{"compound": "Ta3B4", "space_group": "Immm, orthorhombic", "system": "Mo_Ta defect (12-fold site), substitution level 1/15", "method": "r2SCAN meta-GGA", "DOS within ~0.4 eV of E_F [states/eV per atom]": 0.273}
{"compound": "Nb5W4", "space_group": "I4/mmm", "system": "(100) surface, 9.7 Å film", "method": "HSE06 hybrid DFT", "calculated band-gap energy [eV]": 0.0}
{"compound": "NaGdSe2", "space_group": "R-3m", "system": "S substituting for Se, 12.5% S", "method": "DFT (PBEsol)", "net μ_spin per cell [μB]": 28, "maximum local spin moment [μB]": 6.936}
{"compound": "SrRu2GeAs", "space_group": "I4mm, tetragonal", "system": "neutral V_As defect, 25 atoms per supercell", "method": "HSE06 hybrid DFT", "DOS within ~0.4 eV of E_F [states/eV per atom]": 0.343}
{"compound": "Sc10Ge3Te3", "space_group": "P-62m, hexagonal", "method": "HSE06 hybrid DFT", "DOS within ~0.4 eV of E_F [states/eV per atom]": 0.598}
{"compound": "HfVO4", "space_group": "Pmmm", "system": "(001) surface, 10.0 Å film", "method": "DFT-LDA", "remark": "doubtful: it includes the strain energy of another functional's geometry", "surface formation energy [J m⁻²]": 1.0}
{"compound": "beta-molybdenum digermanide", "system": "W_Ge defect, substitution level 1/18", "method": "r2SCAN meta-GGA", "ΔE_sub [eV]": 2.6}
{"compound": "LaCoC2", "space_group": "Amm2, orthorhombic", "system": "Ru_Co defect, substitution level 1/8", "method": "PET-OMat-S (machine-learned potential)", "ΔE_sub [eV]": 0.5}
{"compound": "Zr2Ir2CoNiAl2", "space_group": "P-4m2, tetragonal", "system": "neutral V_Co defect, 32-atom host supercell, chemical potentials taken from the elemental phases", "method": "PET-OMat-S (machine-learned potential)", "defect formation energy [eV]": 0.5}
{"compound": "VO2", "space_group": "P-1", "method": "DFT (PBEsol)", "DOS within ~0.4 eV of E_F [states/eV per atom]": 0.450, "spin polarization near the Fermi level [%]": 79.62, "maximum local spin moment [μB]": 1.243}
{"compound": "Pt3Pd5", "space_group": "R-3m, rhombohedral", "system": "Au_Pd defect (site 3 of 3), substitution level 1/20", "method": "MS0", "remark": "doubtful: it includes the strain energy of another functional's geometry", "ΔE_sub [eV]": 0.1}
{"compound": "TiMo2Al", "space_group": "F-43m, cubic", "method": "HSE06 hybrid DFT", "DOS within ~0.4 eV of E_F [states/eV per atom]": 0.744}
{"compound": "Ag4CdGe2S7", "space_group": "Cc, monoclinic", "system": "Sn_Ge defect (site 2 of 2), substitution level 1/4", "method": "r2SCAN meta-GGA", "ΔE_sub [eV]": -0.1}
{"compound": "FrNaH2", "space_group": "P4/nmm, tetragonal", "system": "(100)-oriented surface, 4.5-Å-thick slab", "method": "r²SCAN+SOC", "surface formation energy [J m⁻²]": 0.2}
{"compound": "La2Pd6Al", "space_group": "P-3m1, trigonal", "method": "DFT (PBEsol)", "calculated band-gap energy [eV]": 0.0}
{"compound": "NiVO4", "space_group": "C2/c, monoclinic", "system": "(110)-oriented surface, 13.6-Å-thick slab", "method": "r²SCAN+rVV10", "remark": "doubtful: it includes the strain energy of another functional's geometry", "surface formation energy [J m⁻²]": 0.9}